Computed values

Within rev-vdW-DF2, TlI (F-43m, No. 216) is found to have a ΔE relative to the CsCl-type structure of 176.0 meV/atom.
GaBi (R-3m, No. 166) was studied in r2SCAN meta-GGA (remark: doubtful: it includes the strain energy of another functional's geometry), where its ΔE relative to the CsCl-type structure equals 46.76 meV/atom.
Within MEAM (force field), L11 CoPt is found to have a ΔE relative to the CsCl-type structure of -275.2 meV/atom.
FePt (R-3m, No. 166) was studied in revTPSS (remark: doubtful: it includes the strain energy of another functional's geometry), where its ΔE relative to the CsCl-type structure equals -58.35 meV/atom.
CrB-type CuZr was studied in PET-MAD-S 1.6 (machine-learned potential), where its ΔE relative to the CsCl-type structure equals -44.71 meV/atom.
Within LDA (VWN), FeNi (R-3m, No. 166) (remark: doubtful: it includes the strain energy of another functional's geometry) is found to have a ΔE relative to the CsCl-type structure of -114.7 meV/atom.